Computed values

Crystal  Case  Functional  Remark  Stretched B-H bond length in the TS geometry (bond breaking) [Å]  abs(ν_imag) at the TS, rigid slab [cm^-1]  net QTAIM charge on the adsorbate in the transition state [e]  Change in forward activation energy on including zero-point energy [eV]
the reaction BH3* → BH2* + H* on Mo(110) precovered with 10.7 F per nm²  1.12 nm² cell  rev-vdW-DF2  the layer has a lower arrangement that the search missed; the layer rearranges into a higher form than its reference, and a lower one may exist  1.84  629  -0.78  -0.07